Simulation summary

| Compound | Space group | Case | Functional | Remark | Result | experimental value |
|---|---|---|---|---|---|---|
| Ni2P2O7 | C2/m | - | r²SCAN+rVV10 | not the ground state | calculated band-gap energy 2.54 eV | - |
| Bi7La3(010) slab | Cmmm, orthorhombic | film 13.1 angstroms in thickness | r²SCAN+SOC | doubtful: it includes the strain energy of another functional's geometry | surface energy γ 0.47 J m-2 | - |
| Sc2C | P-3m1 | Li substituting for Sc, 1 in 18 | vdW-DF | - | electronic density of states near the Fermi level (within about 0.4 eV) 0.762 states/eV per atom | - |
| S4Se4Sn3Zr | C2/m, monoclinic | substitutional Br on the S site (next to 2 Sn and 1 Zr), 1 of 8 replaced | N12 | - | calculated occupied-unoccupied gap 0.000 eV | - |
| Sc2Mn2CoAl | C2/m | - | DFT (PBEsol) | - | ΔEf -0.28 eV per atom | - |
| NbZn5Zr4 | P4/mmm, tetragonal | - | DFT (r2SCAN) | - | electronic density of states near the Fermi level (within about 0.2 eV) 0.470 states/eV per atom | - |
| 4H-AgI | P63mc | sheet, 1 layer | HISS | - | calculated minimum direct band gap 3.553 eV; direction-averaged hole mass mh (harmonic mean) 0.531 m0 | bulk AgI (wurtzite, P63mc): band gap 2.8 eV (300 K) |
| MgZn2Zr | - | (110) surface slab, roughly 12 angstroms thick | DFT (PBEsol) | - | electronic density of states near the Fermi level (within about 0.2 eV) 0.552 states/eV per atom | - |
| orthorhombic SiS2 | Ibam | C substituting for S, 1 in 24 | rVV10 | - | net spin magnetisation per cell 2 Bohr magnetons; largest on-site spin moment 0.920 Bohr magnetons | - |
| LaSeSn | I4/mmm, tetragonal | neutral interstitial Sn, vs. pure elements, 30 atoms/cell | DFT (r2SCAN) | doubtful | defect formation enthalpy ΔHf 0.38 eV | - |
| Au3GeSr | C2/m, monoclinic | neutral Ge-site vacancy, vs. pure elements, 30 atoms/cell | DFT (r2SCAN) | - | defect formation enthalpy ΔHf 1.35 eV | - |
| N4SiSnZn2 | I-4, tetragonal | neutral Sn-site vacancy, vs. pure elements, 40 atoms/cell | PET-OMat-S+D3(BJ) (machine-learned potential) | - | defect formation enthalpy ΔHf 7.39 eV | - |
| Co4Ge3Mn4SnTi4 | P-43m, cubic | - | SOGGA | - | ΔEf -0.48 eV per atom | - |
| MgPdPt6 | Fm-3m, cubic | neutral Pd-on-Mg antisite defect, vs. pure elements, 32 atoms/cell | PET-OMAD-S (machine-learned potential) | - | defect formation enthalpy ΔHf 2.38 eV | - |
| Cd2MgO3(100) slab | Cmc21, orthorhombic | film 15.8 angstroms in thickness | DFT (PBEsol) | - | ionisation energy 6.00 eV | - |
| Fe2Ga3(0001) slab | P-3m1, trigonal | film 19.5 angstroms in thickness | DFT (PBEsol) | - | magnetic moment per atom 0.75 μB per atom | - |
| AlZnZr2 | Amm2, orthorhombic | - | r²SCAN+rVV10+SOC | doubtful: it includes the strain energy of another functional's geometry | ΔEf -0.40 eV per atom | - |
| Cl3Rb | R-3m, rhombohedral | substitutional F on the Cl site (2-fold site), x_F = 8.33% | DFT (r2SCAN) | - | calculated widest band gap in the vicinity of the Fermi level 2.483 eV; calculated occupied-unoccupied gap 1.992 eV | - |
| silver(II) sulfate (AgSO4) | P-1, triclinic | neutral O-site vacancy (site 2 of 4), supercell of 36 atoms | DFT (PBEsol) | - | electronic density of states near the Fermi level (within about 0.4 eV) 0.287 states/eV per atom | - |
| BNaO4Ti(100) slab | I-4, tetragonal | film 12.3 angstroms in thickness | HISS | - | calculated band-gap energy 3.03 eV | - |
| Bi2Cs2MgSr | P-4m2, tetragonal | neutral interstitial Cu atom, vs. pure elements, 24 atoms/cell | WC | doubtful: it includes the strain energy of another functional's geometry | defect formation enthalpy ΔHf 1.88 eV | - |
| Cs2F4V | I4/mmm, tetragonal | - | vdW-DF2 | not the ground state | largest on-site spin moment 2.646 Bohr magnetons | - |
| CrV(111) slab | Fd-3m, cubic | film 10.0 angstroms in thickness | DFT (PBEsol) | - | workfunction 4.14 eV | - |
| Mg3Zr2(10-11) slab | R-3m, rhombohedral | film 11.0 angstroms in thickness | HSE12s | doubtful: it includes the strain energy of another functional's geometry | surface energy γ 1.29 J m-2 | - |
| Ag3CuZn12 | P4/mmm, tetragonal | substitutional Hg on the Ag site (site 2 of 2), x_Hg = 16.7% | optPBE-vdW | doubtful: the k-mesh, or the interpolation on it, may be too coarse | electronic density of states near the Fermi level (within about 0.4 eV) 0.310 states/eV per atom | - |
| MnPdTe2 | R3m, rhombohedral | two-dimensional structure, 2-layer-thick film | DFT-LDA | - | magnetic moment per atom 0.89 μB per atom | - |
| CrIr2Rh(100) slab | I-4m2, tetragonal | film 7.5 angstroms in thickness | r²SCAN+rVV10 | - | magnetic moment per atom 0.60 μB per atom | - |
| CuAgIn4As2Te4 | C222 | - | PET-OMat-S+D3(BJ) (machine-learned potential) | - | G_VRH 17.59 GPa; aggregate Young's modulus Y (VRH) 47.10 GPa; highest zone-center phonon frequency of the computed cell 209.7 1/cm; mixing energy relative to CuIn2AsTe2 and AgIn2AsTe2 in the I-4m2 structure 0.130 meV atom⁻¹; isotropic Poisson ratio (VRH) 0.339; longitudinal sound speed in the polycrystalline material 3.510 km s⁻¹ | - |
| F6PdSr(11-20) slab | R-3m, rhombohedral | film 14.5 angstroms in thickness | DFT (r2SCAN) | - | electron affinity χ 6.67 eV | - |
| Cl2N2O4PdRb2(100) slab | Cmce, orthorhombic | film 7.6 angstroms in thickness | TASK | - | calculated minimum direct band gap 2.531 eV | - |
| AgAu4Mn | P4/mmm, tetragonal | - | HSEsol | not the ground state | calculated band-gap energy 0.00 eV | - |
| MgPbSSe(11-20) slab | P-6m2, hexagonal | film 10.0 angstroms in thickness | hybrid DFT (HSE06) | - | calculated band-gap energy 1.70 eV | - |